Computed values

At the r2SCAN+rVV10 level, a 4-atom Al cluster on Cu(100) (lowest flat-lying form) shows a d_min(Al-Al) in the cluster of 2.66 Å, a minimum distance to surface Cu atoms of 2.42 Å, a net Bader charge of the cluster of 3.23 e, a net Hirshfeld spin moment of the cluster of 0.0 μ_B and a cluster/support interaction energy with the isolated cluster kept at its adsorbed geometry (positive for attraction) of 9.73 eV.
According to r2SCAN+rVV10, Al_3 on single-layer MoS₂ (most stable horizontal arrangement) has a d_min(Al-Al) in the cluster of 2.64 Å, a minimum distance to surface S atoms of 2.40 Å, a net Bader charge of the cluster of 1.34 e, a net Hirshfeld spin moment of the cluster of 0.4 μ_B and a cluster/support interaction energy with the isolated cluster kept at its adsorbed geometry (positive for attraction) of 1.72 eV.